Crystal, Symmetry, Case, Functional, Remark, Result
GaMnTe₂I, P2/m, -, mBJ, -, largest atomic spin magnetic moment 4.223 μB
FeCrSiGe, P21, +1% biaxial strain in the (100) plane, r²SCAN, -, magnetic moment 0.90 Bohr magnetons per atom
Ni₂PtCoMo₄, P4/mmm, -, GGA-PBE, -, magnetic moment 0.15 Bohr magnetons per atom
CdSiP₂, P4̄m2, under 2 GPa, MS2, -, V/N 20.6 Å3/atom
ordered InP₀.₂₅As₀.₇₅, Cm, -, LDA, -, E_f -0.20 eV/atom
ordered Sc₀.₂₅In₀.₅Ga₀.₂₅N, P3m1, -2.4% equibiaxial strain in (0001), GGA-PBE, -, lattice constant a 3.393 angstrom; c lattice constant 11.40 angstrom; calculated density 5.851 g/cc; ⟨d_NN⟩ 2.058 angstrom; shortest N–neighbor distance in the first coordination shell 1.948 angstrom; longest center-to-vertex distance in the N coordination polyhedron 2.201 angstrom
Ta₂HfC₃, C2/m, -, SevenNet-l3i5 (machine-learned potential), -, E_f -0.80 eV/atom
SrH4O3, Pmc21, +1.6% biaxial strain in the (100) plane, revPBE+D3(BJ), -, computed VBM–CBM gap 4.73 eV
ordered Ta₀.₇₅Nb₀.₂₅Co₂, R3m, -, GGA-PBE, -, lattice constant a 4.752 angstrom; c lattice constant 23.28 angstrom; calculated density 12.12 g/cc; ⟨d_NN⟩ 2.504 angstrom; shortest Nb–neighbor distance in the first coordination shell 2.778 angstrom; longest center-to-vertex distance in the Nb coordination polyhedron 2.904 angstrom
In₃Ca₂As₃, P4mm, -, PET-OMat-S (machine-learned potential), without LO-TO splitting, ω_max(Γ) 192 cm⁻¹
Sc4BN5, C2/m, -, r2SCAN+rVV10, -, average electron effective mass 0.31 mₑ
ZnSnTe₂, -, "isolated sheet, biaxial strain ε_∥ = +3%", GGA-PBEsol, doubtful, EA 4.68 eV